Simulation summary

triclinic Bi17 O33 W3 [P1, No. 1]
functional: r2SCAN+U
shear modulus of elasticity: 26 GPa
modulus of elasticity: 65 GPa

rhombohedral MgZrO$_3$ (magnesium zirconium trioxide) [R3c, No. 161]
functional: r2SCAN
shear modulus of elasticity: 89 GPa
modulus of elasticity: 226 GPa

orthorhombic Al6 Ge1 [Amm2, No. 38]
functional: r2SCAN
density: 3.23 g/cc
signed distance to the hull of all other phases (positive above): 18 meV atom⁻¹
energy of cohesion: 3.62 eV/atom
Fermi-level density of states: 0.33 per eV per atom

triclinic Bi1 O10 V5 [P1, No. 1]
functional: r2SCAN+U
mean atomic volume: 11 A^3/atom

triclinic As4 Ba1 Pd1 Ti2 [P$\bar{1}$, No. 2]
functional: r2SCAN
density: 6.15 g/cc
signed distance to the hull of all other phases (positive above): 60 meV atom⁻¹
energy of cohesion: 4.30 eV/atom
Fermi-level density of states: 0.54 per eV per atom

triclinic Ag1 K1 N1 O4 Rb1 [P$\bar{1}$, No. 2]
functional: derived from DFT (r2SCAN)
r²SCAN bandgap before the G₀W₀ correction: 1.11 eV

monoclinic Ag3 Ge2 [C2/m, No. 12]
functional: r2SCAN
total magnetic moment per atom: 0.0 Bohr magnetons per atom

tetragonal Hg1 Li2 S2 [I4/mmm, No. 139]
functional: r2SCANh
mean atomic volume: 26 A^3/atom

monoclinic PrH$_3$ (praseodymium(III) hydride) [C2/m, No. 12]
functional: PBEsol
density: 5.92 g/cc
signed distance to the hull of all other phases (positive above): 7 meV atom⁻¹
measured: PrH3 (fcc, Fm-3m): density 5.56 g/cm³

monoclinic Ge2 O5 Sn1 [P2$_1$/c, No. 14]
functional: r2SCAN+rVV10
mean atomic volume: 12 A^3/atom

triclinic B4 Bi7 Co1 O18 [P1, No. 1]
functional: HSE06
calculated band gap E$_g$: 2.6 eV

orthorhombic C1 N3 Ta1 [Pmn2$_1$, No. 31]
functional: r2SCAN+rVV10
formation energy: -0.6 eV/atom

InAlSnO4 [Pnma]
functional: r2SCAN+rVV10
density: 4.81 g/cc
signed distance to the hull of all other phases (positive above): 165 meV atom⁻¹
energy of cohesion: 5.17 eV/atom

monoclinic N5 Ta1 Y2 Zn2 [C2/m, No. 12]
functional: r2SCAN
density: 7.12 g/cc
signed distance to the hull of all other phases (positive above): 129 meV atom⁻¹
energy of cohesion: 5.38 eV/atom

InGe3N3 [C2/c]
functional: r2SCAN
calculated band gap E$_g$: 0.2 eV

tetragonal O4 Sc1 Tc1 [I4$_1$md, No. 109]
functional: r2SCAN
formation energy: -2.5 eV/atom